First-principles data

PBEsol run on rhombohedral Mg2Cd3S3Se2 (#160) finished: calculated smallest valence-to-conduction band gap at the same k-point = 0.923 eV
PBEsol run on monoclinic LiTaF6 (#12) (remark: doubtful) finished: CBM effective mass = 6.56 mₑ
AM05 run on orthorhombic LiZrNO (#59) finished: calculated E_g = 1.8 eV
HSE06 run on orthorhombic CaYZn2Ga4 (#38) finished: calculated E_g = 0.0 eV
HSE06 run on In2BiSe (R-3m) finished: bulk modulus K = 51 GPa
PET-OMat-S (machine-learned potential) run on hexagonal WMoTiC3 (#174) (remark: without LO-TO splitting) finished: highest-frequency Γ mode without LO–TO splitting = 645 1/cm
PET-OMat-S (machine-learned potential) run on rhombohedral Cd2Hg2ZnSe5 (#160), +2.4% (10-10) biaxial strain finished: min. optical phonon freq. at Γ (imag. as negative) = 21.66 1/cm
r2SCAN+SOC run on RbKS5 (Cm), at 3 GPa finished: cell volume per atom = 25 Å^3/atom